Computed values

compound, symmetry, case, functional, remark, result
neutral Se atom interacting with a neutral Zr atom in vacuum, -, "unrestricted formalism, lowest electronic state obtained", scalar-relativistic r2SCAN, -, expectation value of S² (0.7 Å apart) 0.00; expectation value of S² (0.8 Å apart) 0.00; expectation value of S² (0.9 Å apart) 0.00; expectation value of S² (1 Å apart) 0.00; expectation value of S² (1.1 Å apart) 2.00; expectation value of S² (1.2 Å apart) 6.01
[CH3][N]1[Si]2[N]([CH3])[C]12[CH3] adsorbed on Ru(10-11), -, -, r2SCAN+rVV10//rev-vdW-DF2, the same calculation in rev-vdW-DF2 missed its lab check; a bond is so stretched that an adsorbate may be little more than its pieces, "formation energy (against CH4(g), NH3(g), SiH4(g) and H2(g)) 1.31 eV"
alpha-Si3N4, P31c, interstitial Zn, HSE06, the guest may have taken a host atom's site, "distance from the Zn atom to its nearest neighbour, N (charge -3) 1.92 Å; distance from the Zn atom to its nearest neighbour, N (charge -4) 1.96 Å"
bimolecular oxidative-addition reaction between PtCl2(CO)2(g) and CH3OH(g) producing PtH(CH3O)Cl2(CO)2(g), -, -, transition-state theory with Eckart tunneling on PBE0-D3(BJ)//ωB97X-D3(BJ), the same calculation in ωB97M-V missed its lab check on rates; may be far slower at low pressure, "log10 of the rate constant in cm³ molecule⁻¹ s⁻¹ (100 °C, high-pressure limit) -50.4; log10 of the rate constant in cm³ molecule⁻¹ s⁻¹ (200 °C, high-pressure limit) -42.9; log10 of the rate constant in cm³ molecule⁻¹ s⁻¹ (300 °C, high-pressure limit) -37.9; log10 of the rate constant in cm³ molecule⁻¹ s⁻¹ (400 °C, high-pressure limit) -34.3"
gas-phase dissociation W(NtBu)2(NMe2)2⁺ → W(NtBu)2(NMe2) + NMe2⁺, -, -, ωB97M-V//ωB97X-D3(BJ), "not checked against measurements; a ground state's spin is unsure; the ion is taken intact, though it has a lower isomer", dissociation energy at 0 K 5.31 eV
alpha-Al2O3, R-3c, "P on Al's site, charge +1, spin 1/2, about C3 symmetry, nucleus: O with 3 Al at 1.81 to 1.94 Å, 2.23 Å from the atom with the most spin, mean of 3 alike", PBEsol on HSE06 geometries, this charge is never the stable one, isotropic ¹⁷O hyperfine coupling a -60.2 MHz; axial ¹⁷O hyperfine coupling b (A∥ = a + 2b) -16.6 MHz; quadrupole coupling eQVzz/h of ¹⁷O 2.03 MHz; net spin on the atom (in its Voronoi cell) 0.106 electrons
atomistic model 4 of SiO2 on the basal planes of 4H-SiC, -, C atom (bonded to 3 Si at 1.78 to 1.79 Å; 2.1 Å from the defect's centre; 3.1 Å into the 4H-SiC from the interface at the C face (000-1) of 4H-SiC) at a Si vacancy (charge -3; spin moment 1 μB; 3.9 Å into the 4H-SiC from the interface at the C face (000-1) of 4H-SiC) in a stack, r2SCAN ΔSCF on HSE06 geometries, atoms' shifts narrowly missed their lab check; one small model of the interface; the mean of any spin-split line, core-level C 1s binding-energy shift (relative to the mean line inside the 4H-SiC without the defect) -2.88 eV
rutile SnO2, P42/mnm, "Mg on Sn's site, charge -1, spin 1/2, about Cs symmetry, nucleus: Sn with 6 O at 2.01 to 2.08 Å, 4.66 Å from the atom with the most spin", r2SCAN on HSE06 geometries, -, net spin on the atom (in its Voronoi cell) -0.001 electrons